Computed values

Calculations on Li2AgAuI4 in I-42m with r2SCAN+rVV10 yield a NN Li–I separation of 2.74 Å, a NN Au–I separation of 2.79 Å and a NN Ag–I separation of 2.82 Å. With r2SCAN meta-GGA, we obtain for NbZn13 in C2/m, monoclinic a smallest zinc–zinc separation d_min of 2.54 Å and a NN Nb–Zn separation of 2.68 Å. With r2SCAN meta-GGA, we obtain for CaSO3 in P2_1/c, monoclinic a NN S–O separation of 1.52 Å and a NN Ca–O separation of 2.35 Å. With r2SCAN+U, we obtain for CaGe2VO6 in C2/c, monoclinic a NN Ge–O separation of 1.71 Å, a NN V–O separation of 2.11 Å and a NN Ca–O separation of 2.34 Å. With r2SCAN meta-GGA, we obtain for ScZrCu6 in Pmm2, orthorhombic a smallest copper–copper separation d_min of 2.51 Å, a NN Sc–Cu separation of 2.67 Å and a NN Zr–Cu separation of 2.69 Å. Calculations on Ag2NiSnF8 in P2/m, monoclinic with r2SCAN+U yield a NN Ni–F separation of 1.90 Å, a NN Sn–F separation of 1.96 Å and a NN Ag–F separation of 2.34 Å. Calculations on Zr5Ga2Se2 in Cmce, orthorhombic with r2SCAN meta-GGA yield a smallest gallium–gallium separation d_min of 2.59 Å, a NN Zr–Se separation of 2.76 Å and a NN Zr–Ga separation of 2.80 Å. With r2SCAN meta-GGA, we obtain for Pd6Ge2As in P-62m, hexagonal a NN Pd–Ge separation of 2.47 Å and a NN Pd–As separation of 2.53 Å.